Computed values

formula & space group & system & method & result \\
\hline
Mo₂W₂TaC₅ & P3m1, trigonal & P3m1 chemical order, 7% hetero-pairs & revPBE & electronic density of states near the Fermi level (within about 0.4 eV) 0.297 states/eV per atom \\
ZrLa₄Si₂O₁₂ & R3̄, rhombohedral & -0.8% equibiaxial strain in (0001) & r²SCAN & V/N 11.7 A^3/atom \\
SnCdSb₂ & P3m1, trigonal & +3% strain along [0001], no Poisson relaxation & PBE+rVV10L & computed energy gap 0.00 eV \\
Cd₂SSe & Pm, monoclinic & - & LDA & computed smallest valence-to-conduction band gap at the same k-point 0.518 eV \\
HfTi2VSi8 & Pm & - & r²SCAN & V/N 14.4 A^3/atom \\
RuZrC & P6̄2m, hexagonal & -2.4% equibiaxial strain in (112̄0) & GGA-PBE & lattice parameter along the a axis 6.252 Å; length of lattice vector c 3.227 Å; calculated density 9.110 g cm⁻³; average nearest-neighbour interatomic distance 2.339 Å; minimum first-shell coordination distance d_min of C 2.179 Å; first-shell C bond distance (max.) 2.554 Å \\
ZnCd₂Te₃ & I4̄m2, tetragonal & -1% equibiaxial strain in (001) & GGA-PBE & elastic strain energy 1.053 meV/atom; average in-plane stress (tensile positive) -0.460 GPa \\
GaAlBi2 & P3m1 & - & LDA & electronic density of states near the Fermi level (within about 0.2 eV) 0.031 states/eV per atom \\
NiSb2F12 & P-1 & - & r2SCAN+rVV10 & calculated density 4.743 g cm⁻³; average nearest-neighbour interatomic distance 1.904 Å; lattice parameter along the a axis 4.876 Å; length of lattice vector b 5.315 Å; length of lattice vector c 8.422 Å; ⟨d⟩ from the Ni site to its 6 NNs 1.998 Å \\
PtHfS₄ & P2/m, monoclinic & - & TASK & harmonic mean of the directional hole effective masses 0.619 m0 \\
Sn₃Ti₂S₅Se₅ & P3m1, trigonal & -1.5% equibiaxial strain in (0001) & PBE+D3(BJ) & V/N 22.0 A^3/atom \\
SnNbBa₂O₆ & P4/mmm, tetragonal & -0.75% equibiaxial strain in (001) & GGA-PBE & lattice parameter along the a axis 4.170 Å; length of lattice vector c 8.525 Å; calculated density 6.522 g cm⁻³; average nearest-neighbour interatomic distance 2.225 Å; minimum first-shell coordination distance d_min of Nb 1.972 Å; first-shell Nb bond distance (max.) 2.085 Å \\